DFT results

tetragonal CCa6Mg2N (space group P4/mmm), at 0.5 GPa by DFT-PBEsol → density of states within about 0.2 eV of the Fermi level 0.898 states/eV per atom
rhombohedral CdSe7Zn6 (space group R3m), biaxially strained by +1.5% in the (0001) plane by Stillinger-Weber (force field) → volume 24 Å³ per atom
MoCu3S4 (space group P-43m) by PBEsol+DMFT → calculated band gap 0.0 eV
CaBi2SiO6 (space group R3) by DFT-PBEsol → hole mass (harmonic mean over directions) 1.838 m_e